Computed values

At the transition-state theory on HSE06-D3(BJ)//r2SCAN+rVV10 level, the reaction Mo(cht)(CO)3 → Mo(cht)(CO)2* + CO (Mo(cht)(CO)3 = tricarbonyl(cycloheptatriene)molybdenum) on a-HfO2 slab with 6.7 surface OH per nm² (at a gas pressure of 10 Pa, in a 1.19 nm² simulation cell) (remark: not checked against measurements; one patch of a glass that a learned potential made) shows an Arrhenius-form activation energy for release of the gaseous product from the surface at 250 °C of 0.17 eV and a log10 k in s⁻¹ for the product desorption step at 250 °C of 12.3. At the r2SCAN+rVV10 level, the reaction Ru(EtCp)2 → C14H17Ru* + H* (by C-H scission; Ru(EtCp)2 = bis(ethylcyclopentadienyl)ruthenium) at a full inhibitor layer of aniline (bound by aniline → C6H6N* + ½ H2; 2.7 per nm²) on clean W(110) (supercell area of 1.48 nm²) (remark: the inhibitors move aside, over an unknown barrier) shows a Bader atomic charge of the W atom taking part in the reaction, at the transition state of 0.40 e, a Bader atomic charge of the C atom taking part in the reaction, at the transition state of -0.44 e and a Bader atomic charge of the H atom taking part in the reaction, at the transition state of -0.12 e. At the transition-state theory on r2SCAN+rVV10 level, the reaction [C6H6N]* + Mo(CO)6 → [C6H6N]Mo(CO)5* + CO at a full inhibitor layer of aniline (bound by aniline → C6H6N* + ½ H2; 4.5 per nm²) on bare (100) face of TiN (at a gas pressure of 10 Pa, in a 1.78 nm² simulation cell) (remark: not checked against measurements; from a constrained structure, not a true saddle; the final products' energy is unknown; with estimated vibrations) shows a lg(r_net / s⁻¹) per site, competing pathways excluded, T = 150 °C of -59.5, a lg(r_net / s⁻¹) per site, competing pathways excluded, T = 250 °C of -48.5 and a lg(r_net / s⁻¹) per site, competing pathways excluded, T = 350 °C of -41.0. At the rev-vdW-DF2//r2SCAN+rVV10 level, bis(ethylcyclopentadienyl)ruthenium adsorbed on a full inhibitor layer of chlorotrimethylsilane (bound by SiMe3Cl → SiC3H8Cl* + ½ H2; 2.5 per nm²) on bare Ru(0001) (1.57 nm² cell) (remark: not checked against measurements) shows a molecular E_ads, negative for exothermic adsorption of -0.58 eV. According to r2SCAN+rVV10, the reaction O-H* + Cu(dmap)2 → O-Cu(dmap)* + Hdmap (Cu(dmap)2 = bis(1-dimethylamino-2-propoxo)copper) on methylated amorphous SiO2 with 2.8 × 10¹⁴ Si-CH3/cm² and 1.4 × 10¹⁴ OH/cm² (SiOCH model) (supercell area of 1.45 nm²) (remark: one patch of a glass that a learned potential made; the slab may have a lower form) has a d_TS(H–O) of the bond formed in the reaction of 1.00 Å, a d_TS(Cu–O) of the bond formed in the reaction of 2.12 Å, a d_TS(O–H) of the bond cleaved in the reaction of 1.60 Å, a d_TS(Cu–O) of the bond cleaved in the reaction of 2.39 Å, a d_TS(Cu–N) of the bond cleaved in the reaction of 2.06 Å and a lower bound on the imaginary frequency of the transition state of 68 cm^-1.